We ran DFT-HSE06 on V_O + N near the interface of a-Al2O3 on a-In3GaZn2O8 (0.4 Å deep in a-Al2O3, measured from interface 2) (remark: one site in one model; shallow levels aren't counted; includes a wider rearrangement of the stack; a more oxidized form may be more stable) and found that its energetically favored charge state with the Fermi level at the top of the valence band of amorphous In3GaZn2O8 is 5 e.